Simulation summary

At the ωB97M-V/SMD//B3LYP-D4 level, the second transition state in the aqueous cleavage of the Al-N bond of AlCl2(H2O)-NH2 (a cluster model of AlN) by H3PO4 (3 further explicit waters, etchant at 1 mol/L, a path on which the metal first binds the new group; at this point: 3 H transfers) shows a Wiberg bond index of the Al–N bond to the leaving group of 0.39, a q$_{IAO}$(central Al) of 1.20 e and an IAO charge on the leaving N of -0.80 e. At the ωB97M-V/SMD//B3LYP-D4 level, TS2 for cleavage of the Al–N bond of the AlN model cluster AlCl2(H2O)-NH2 by HF in water (3 further explicit waters, etchant at 1 mol/L, a path on which the metal first binds the new group; at this point: Al-N breaks and H transfer) shows a Wiberg bond index of the Al–N bond to the leaving group of 0.11, a q$_{IAO}$(central Al) of 1.24 e and an IAO charge on the leaving N of -0.84 e. According to ωB97M-V/SMD//B3LYP-D4, the first transition state (TS1) for aqueous Al-N scission in the AlN model cluster AlF$_{2}$(H$_{2}$O)-NHAl(OH)$_{2}$(H$_{2}$O) by HF in the presence of H$_{3}$O⁺ (3 further explicit waters, etchant at 1 mol/L, its parts already together, a path on which the metal first binds the new group; at this point: Al-F forms and H transfer) has a Wiberg bond index of the Al–N bond to the leaving group of 0.48, a q$_{IAO}$(central Al) of 1.58 e, an IAO charge on the leaving N of -1.04 e and a Wiberg bond index (WBI) for the incipient Al–F bond of 0.13.